Formula, Symmetry, Theory, Remark, Average electron effective mass [m₀]
PbCdSSe, C2/m, LDA, doubtful, 0.21
trigonal HfSi2C3, P3m1, r2SCAN+D3(BJ)-ATM, doubtful, 0.69